crystal	space group	system	functional	remark	result
LaTi(PO4)2	C2	-	r2SCAN+U	-	vibrational contribution to the free energy at 50 K 89 meV atom⁻¹; vibrational contribution to the free energy at 100 K 87 meV atom⁻¹; vibrational contribution to the free energy at 200 K 79 meV atom⁻¹; vibrational contribution to the free energy at 298 K 65 meV atom⁻¹; vibrational contribution to the free energy at 600 K -11 meV atom⁻¹; vibrational contribution to the free energy at 1000 K -164 meV atom⁻¹
NaCo(SO4)F·2H2O	P21/m	-	r2SCAN+U	-	frequency of the highest phonon mode 3639 cm⁻¹; highest zone-centre LO frequency 3639 cm⁻¹; arithmetic mean of the phonon frequencies 787 cm⁻¹; first-moment Debye temperature 1509 K; maximum phonon gap 1725 cm⁻¹; ZPE 146.3 meV atom⁻¹
CaGa2O4	Fd-3m	-	r²SCAN	-	centroid of the Ca-projected phonon DOS 268 cm⁻¹; centroid of the Ga-projected phonon DOS 219 cm⁻¹; centroid of the O-projected phonon DOS 432 cm⁻¹
SrAl2O4	C2	-	r²SCAN	has imaginary modes	largest imaginary phonon frequency -25 cm⁻¹; frequency of the highest phonon mode 946 cm⁻¹; highest zone-centre LO frequency 946 cm⁻¹
InAlO2	R-3m	holes	HSE06 + spin-orbit coupling	-	maximum power factor divided by relaxation time at 300 K 17 ×10¹⁰ W/(m K² s); maximum power factor divided by relaxation time at 600 K 31 ×10¹⁰ W/(m K² s); maximum power factor divided by relaxation time at 900 K 39 ×10¹⁰ W/(m K² s)
ZnSiAsP	I212121	-	r2SCAN + spin-orbit coupling	-	intrinsic σ/τ along the a axis at 900 K 0.0013 ×10¹⁸ per Ω m s; undoped electrical conductivity over relaxation time along the b axis at 900 K 0.0016 ×10¹⁸ per Ω m s; undoped conductivity σ along lattice vector c divided by scattering time τ at 900 K 0.0019 ×10¹⁸ per Ω m s
NaAl(CO3)(OH)2	Imma	electrons	HSE06 + spin-orbit coupling	-	Seebeck coefficient at 900 K and a carrier concentration of 1e+18 cm⁻³ -577 uV/K; Seebeck coefficient at 900 K and a carrier concentration of 1e+19 cm⁻³ -381 uV/K; Seebeck coefficient at 900 K and a carrier concentration of 1e+20 cm⁻³ -198 uV/K; Seebeck coefficient at 900 K and a carrier concentration of 1e+21 cm⁻³ -77 uV/K
EuNi2As2	I4/mmm	-	r²SCAN	-	magnetic moment 0.00 Bohr magnetons per atom
MgAu2O4	I41/a	-	r2SCAN + spin-orbit coupling	-	intrinsic thermopower at 900 K 692 uV/K
Ni2PtSi4	R-3m	-	r²SCAN	-	square root of the per-axis mean-square displacement (MSD) of Ni at 0 K 0.039 Å; square root of the per-axis mean-square displacement (MSD) of Pt at 0 K 0.033 Å; square root of the per-axis mean-square displacement (MSD) of Si at 0 K 0.049 Å
beta-AgVO3	Cm	electrons	HSE06 + spin-orbit coupling	-	maximum power factor divided by relaxation time at 300 K 12 ×10¹⁰ W/(m K² s); maximum power factor divided by relaxation time at 600 K 21 ×10¹⁰ W/(m K² s); maximum power factor divided by relaxation time at 900 K 23 ×10¹⁰ W/(m K² s)
tetragonal Tm2Ge2O7	-	-	r²SCAN	-	vibrational contribution to the free energy at 50 K 70 meV atom⁻¹; vibrational contribution to the free energy at 100 K 68 meV atom⁻¹; vibrational contribution to the free energy at 200 K 59 meV atom⁻¹; vibrational contribution to the free energy at 298 K 42 meV atom⁻¹; vibrational contribution to the free energy at 600 K -46 meV atom⁻¹; vibrational contribution to the free energy at 1000 K -216 meV atom⁻¹